At the DFT-r2SCAN level, BaCa8As5P (P1, No. 1) (remark: doubtful) shows a mean electron mass of 0.75 m_e.
At the DFT (LDA) level, Mg2SnSiN4 (I-42m) shows a mean electron mass of 0.24 m_e.
According to DFT-PBEsol, RbPCl6 (C2/m, No. 12) has a mean electron mass of 0.87 m_e.
According to DFT-r2SCAN, Ca2SnGeTe4 (P2/m) has a mean electron mass of 0.23 m_e.
According to WC, Ba2Pb3SnS6 (C2, No. 5) has a mean electron mass of 0.20 m_e.
At the rVV10 level, AgBO2 (C2/c) shows a mean electron mass of 0.66 m_e.
At the DFT (LDA) level, TiIrCdAl (F-43m, No. 216) (remark: doubtful: the gap is so narrow that the bands may be inverted) shows a mean electron mass of 1.50 m_e.
According to DFT-PBEsol, HgTa2O6 (Imm2, No. 44) has a mean electron mass of 0.55 m_e.
According to DFT-PBEsol, Sr2BiSbO6 (R-3, No. 148) has a mean electron mass of 0.49 m_e.
At the DFT-r2SCAN level, Zn3CdO8 (R-3) (remark: doubtful) shows a mean electron mass of 1.39 m_e.
At the DFT-r2SCAN level, Hf2TiS5Se (Cm, No. 8) (remark: doubtful) shows a mean electron mass of 0.68 m_e.
According to DFT-PBEsol, AlY2LuO6 (P3m1, No. 156) has a mean electron mass of 0.49 m_e.
At the DFT-r2SCAN level, Hf2GeSiO8 (C2/m, No. 12) shows a mean electron mass of 0.43 m_e.
According to DFT (LDA), InGa4P2As3 (R3m, No. 160) has a mean electron mass of 0.03 m_e.
According to MVS, CdZn5Se2Te4 (P3m1, No. 156) has a mean electron mass of 0.22 m_e.
At the DFT-r2SCAN level, MgSiF6 (magnesium fluorosilicate) (Fm-3m, No. 225) shows a mean electron mass of 0.58 m_e.
At the DFT-HSE06 level, Ba2Al3GaO8 (P1, No. 1) shows a mean electron mass of 0.44 m_e.
According to DFT-r2SCAN, LiCa2AgI6 (R3, No. 146) has a mean electron mass of 0.49 m_e.
At the DFT-PBEsol level, Cs2Na2TiTe4 (C222, No. 21) (remark: doubtful) shows a mean electron mass of 1.79 m_e.
At the r2SCAN+D3(BJ) level, Ta2AsPO10 (P-4m2, No. 115) shows a mean electron mass of 0.85 m_e.
According to DFT-PBEsol, Na2LiInBr4Cl2 (P1, No. 1) has a mean electron mass of 0.64 m_e.
At the DFT (LDA) level, KScS2 (P-3m1, No. 164) shows a mean electron mass of 0.71 m_e.
According to DFT-r2SCAN, CaZn2PBr3 (Pm, No. 6) has a mean electron mass of 0.23 m_e.
According to DFT (LDA), RbBiSTe (R3m, No. 160) has a mean electron mass of 0.15 m_e.
At the DFT-r2SCAN level, CaSnC4N4S4 (C2, No. 5) shows a mean electron mass of 0.79 m_e.
According to DFT (LDA), As2SSe2 (C2/m, No. 12) has a mean electron mass of 0.11 m_e.
According to AM05, MgTl2SiTe4 (I-42m) has a mean electron mass of 0.35 m_e.
At the mBJ level, Hg5S2Se3 (Imm2) (remark: doubtful: the gap is so narrow that the bands may be inverted) shows a mean electron mass of 0.03 m_e.
At the DFT-PBEsol level, Cd2HgZnTe4 (R3m) (remark: doubtful: the gap is so narrow that the bands may be inverted) shows a mean electron mass of 0.03 m_e.
At the DFT-PBEsol level, SrPtWO6 (P312) (remark: doubtful) shows a mean electron mass of 2.49 m_e.
According to GLLB-SC, Mg2Cd2SeTe3 (Amm2, No. 38) has a mean electron mass of 0.17 m_e.
At the DFT-PBEsol level, MgHgZn2Se4 (R3m) shows a mean electron mass of 0.06 m_e.